TASK run on (11-20) ordered K0.5Na0.5GeAs surface (space group P3m1), 7.6 Å thick layer finished: electron affinity (EA) = 2.0 eV
rev-vdW-DF2 run on lead palladium chloride (Pb2PdCl6) (space group P2_1/c), (001) surface, 4.0 Å thick layer finished: electron affinity (EA) = 5.0 eV
r2SCAN-L run on (10-10) ZnCd5S2Se4 surface (space group P31m), 18.9 Å thick layer finished: electron affinity (EA) = 4.3 eV
SOGGA run on copper(II) tetracyanoborate (space group C2/m), nanosheet, N = 2 layers finished: electron affinity (EA) = 8.0 eV
SCAN+rVV10 run on TlCaTeI (space group R3m), nanosheet, N = 2 layers (remark: doubtful) finished: electron affinity (EA) = 5.2 eV
HISS run on CdHg2SSe2 (space group Cmc21), (100) surface, 6.4 Å film finished: electron affinity (EA) = 4.0 eV
LDA run on (001) potassium hydrogen selenite surface (space group P-1), 11.7 Å thick layer finished: electron affinity (EA) = 1.4 eV
r2SCAN+rVV10 run on zinc vanadium oxide (ZnVO3) (space group P-1), (001) surface, 10.0 Å thick layer finished: electron affinity (EA) = 4.4 eV